DFT results

r2SCAN+rVV10 run on C₁₂H₁₂AgN₅O₅S (P-1, no. 2) finished: V/N = 9.9 Å³ per atom